{"compound": "intermediate formed when ReF₆ undergoes gas-phase ligand exchange with AlCl₃ to yield ReClF₅ and AlCl₂F", "system": "doublet (S = 1/2), with the breaking bond not yet broken and the forming bond already formed", "method": "ωB97X-D3(BJ)", "interatomic distance R(Re-F) for the bond cleaved during the reaction [angstrom]": 2.12, "Re–F Mayer BO (bond cleaved in the reaction)": 0.40, "interatomic distance R(Al-Cl) for the bond cleaved during the reaction [angstrom]": 2.23, "Al–Cl Mayer BO (bond cleaved in the reaction)": 0.72, "distance between the Re and Cl atoms that become bonded in the reaction [angstrom]": 2.52, "MBO of the Re–Cl bond that forms in the reaction": 0.61}
{"compound": "the reactant complex of the gas-phase abstraction ReF6 + CH3 → ReF5 + CH3F", "system": "triplet", "method": "ωB97X-D3(BJ)", "interatomic distance R(Re-F) for the bond cleaved during the reaction [angstrom]": 1.81, "Re–F Mayer BO (bond cleaved in the reaction)": 1.09, "distance between the C and F atoms that become bonded in the reaction [angstrom]": 3.23, "MBO of the C–F bond that forms in the reaction": 0.00}